compound	case	theory	remark	result
Ti-substituted SnO₂ (P42/mnm, Sn-site dopant fraction x = 6.25%, N_Ti = 1.7×10²¹ cm⁻³)	periodic charge-neutral doping, pristine r2SCAN lattice constants, SOC not included	LAK on r2SCAN geometries	the same calculation in HSE06 missed its lab check	computed change in E_g with doping (host-like valence edge to host-like conduction edge) 0.151 eV
initially bare GaN(101̄0) after substitution of 1.0 N per nm², each by 3 Cl	removal of one surface atom as GaCl3(g), 0.99 nm² slab cell	RPBE//r2SCAN+rVV10	not checked against measurements; an upper bound	ΔE_rem (minimum over sites found, any ligands supplied by the surface) 3.52 eV
third transition state in the aqueous cleavage of the In-O bond of In(OH)F(H2O)-OIn(OH)2(H2O) (a cluster model of In2O3) by H2O2 (keeping its O-O bond)	3 further explicit waters, etchant at 1 mol/L, a path on which the metal first binds the new group; at this point: In-O breaks and H transfer	B3LYP-D4/C-PCM	-	In-O bond distance (bond to the leaving group) 2.997 Å; magnitude of the imaginary wavenumber 102 1/cm
the gas-phase dissociative ionization e⁻ + SnCl3(OPh) → SnCl3 + OPh⁺ + 2 e⁻	-	B2GP-PLYP-D3(BJ)//ωB97X-D3(BJ)	not checked against measurements	thermochemical threshold at 0 K 10.95 eV
interstitial N at the coincidence interface of NiAl(110) with two sheets of graphene	one solute atom per 1.04 nm², matched at 9:20 surface cells, rotated by 30°, graphene strained by 0.8% and -1.2%	rev-vdW-DF2	the same calculation in r2SCAN missed its lab check; an idealized interface, with no sites tried inside the graphene	solute-induced change in the work of separation per solute atom in the Rice-Wang model, solute on the NiAl side after fracture (negative = embrittling) 0.04 eV
H-atom loss on electron ionization of gaseous CH₄ (products: CH₃⁺ + H + 2 e⁻)	-	ωB97M-V//ωB97X-D3(BJ)	-	thermochemical threshold at 0 K 14.19 eV
an adlayer of atomic N on Al-terminated D023-ZrAl3(110)	1.47 nm² cell	optB88-vdW//rev-vdW-DF2	not checked against measurements; the surface itself rearranges; may be far too high, as forms that rebuild the surface were set aside	adlayer formation energy per adsorbate at 8.2/nm², with gas-phase N₂ as the reference state -1.45 eV; adlayer formation energy per adsorbate at 10.2/nm², with gas-phase N₂ as the reference state -1.42 eV
polar o-phase (Pca21) HfO₂ (011) film with 8 layers of metal ions and vacuum on both sides	polar along c, both faces bare and identified by their as-cleaved polarity	HSE06 on r2SCAN+rVV10 geometries	not checked against measurements; the film left that phase as it relaxed, and what it became depends on the search; the k-mesh can miss a band edge	ionization potential (IP) on the positive-polarization side 6.85 eV; ionisation energy at the polarisation's negative face 6.85 eV; electron affinity χ of the positively poled surface 1.38 eV; electron affinity of the negative polar surface 1.38 eV; computed electronic band gap (counting any surface states) 5.5 eV
interface-adjacent O vacancy for o-Hf₀.₅Zr₀.₅O₂(100) on a-SiO₂	o-Hf₀.₅Zr₀.₅O₂, 4.5 Å from interface 1, 2×Hf + 1×Zr coordination	HSE06	one site in one model; this method missed its lab check	isotropic 91Zr hyperfine parameter at the most spin-polarized atom in charge state +1 -90.2 MHz
aqueous cleavage of the Si-O bond of Si(CH2CH2CF3)(OH)2-OSiH3 (a cluster model of a low-k film or a silane's monolayer) by F⁻	associative pathway, 3 additional explicit waters, etchant concentration 1 mol/L	ωB97M-V/C-PCM//B3LYP-D4	this method missed its lab check	Gibbs free energy of the reactant complex relative to the separated reactants at 25 °C 14.2 kJ/mol; G(TS1) − G(separated reactants) for Si–F formation at 25 °C 44.1 kJ/mol; ΔG of the adduct intermediate with respect to the separate reactants at 25 °C 34.8 kJ/mol; ΔG(isolated reactants → transition state 2) for cleavage of the Si–O bond at 25 °C 59.6 kJ/mol; G_rel of the product complex (25 °C, reference: infinitely separated reactants) 33.1 kJ/mol
amorphous Si₄₀C₄₄H₆₀ (SiC:H, [H] = 42 at.%)	one CH4 molecule, permeation bottleneck of one glass cell, within a ring comprising 10 silicon and 10 carbon atoms, nearest atom of the undisturbed matrix 1.29 Å from the centre, shortest contact 1.69 Å, H to H	PBE0-D3(BJ) on r2SCAN+rVV10 geometries	not checked against measurements; the glass is a bond-switching model	percolation barrier for permeation through the glass, measured from the free gas 2.42 eV; energy barrier for diffusion along the easiest path through the glass (highest point minus lowest-energy site) 2.39 eV
a-SiO₂ slab with 4.1 surface OH per nm²	reaction O-H* + Ru(tmm)(CO)3 → O-Ru(CO)3(tmm·H)* (Ru(tmm)(CO)3 = tricarbonyl(trimethylenemethane)ruthenium) at a full inhibitor layer of 1,2,4-triazole (bound by triazole + OH* → C2H2N3* + H2O; 3.4 per nm²), less one molecule per cell,, 1.45 nm² surface unit cell, gas-phase pressure of 10 Pa	transition-state theory on rev-vdW-DF2//r2SCAN+rVV10	not checked against measurements; one patch of a glass that a learned potential made; the product can fall back, so it assumes a further step that takes 1 s; the slab has a lower form; with estimated vibrations	lg(r_net / s⁻¹) per site, competing pathways excluded, T = 150 °C -13.3; lg(r_net / s⁻¹) per site, competing pathways excluded, T = 250 °C -13.5; lg(r_net / s⁻¹) per site, competing pathways excluded, T = 350 °C -13.6
amorphous multicomponent oxide with In, Ga and Zn cations in a mole ratio of 1:1:2	Ga atom (bonded to 4 O; 2.78 Å from the defect) at interstitial H (charge -1; as a hydroxyl; nearest metals Zn at 2.4 Å, Zn at 2.4 Å, Zn at 2.5 Å, Ga at 2.8 Å and In at 3.0 Å)	r²SCAN	such values missed their lab check; a learned potential made the glass; it may ionize in a larger cell; metals trap two of the electrons, and in HSE06 such forms are almost never as stable as charge +1	⁷¹Ga NMR quadrupolar coupling parameter C_Q 6.5 MHz; η_Q 0.88
Si₃₀C₁₀O₅₅H₃₀ model of organosilicate glass (SiCOH) with a methyl-to-silicon ratio of 1:3	one H2O molecule, guest stationary in the most stable position of one cell, its centre 2.68 Å from the nearest atom of the empty glass, nearest guest–host pair H–O at 2.14 Å	r2SCAN+rVV10	the glass is a bond-switching model	7th highest harmonic frequency of the guest (host atoms fixed) 110 1/cm; 8th highest harmonic frequency of the guest (host atoms fixed) 90 1/cm; 9th highest harmonic frequency of the guest (host atoms fixed) 60 1/cm
MgO	Mg vacancy (VMg), charge +1, spin 3/2, about C2v symmetry, nucleus: O with 6 Mg at 2.07 to 2.14 Å, 2.94 Å from the atom with the most spin, mean of 8 alike	HSE06	HSE06, which gave the structure, may spread the hole too far	p-orbital spin population in the atom's PAW sphere 0.026 electrons
an isolated pair of neutral Br and Cd atoms	lowest electronic state found, spin-unrestricted	scalar-relativistic r2SCAN	-	number of unpaired electrons (n_α − n_β) at r = 1 Å 1; number of unpaired electrons (n_α − n_β) at r = 1.1 Å 1; number of unpaired electrons (n_α − n_β) at r = 1.2 Å 1; number of unpaired electrons (n_α − n_β) at r = 1.3 Å 1; number of unpaired electrons (n_α − n_β) at r = 1.4 Å 1; number of unpaired electrons (n_α − n_β) at r = 1.5 Å 1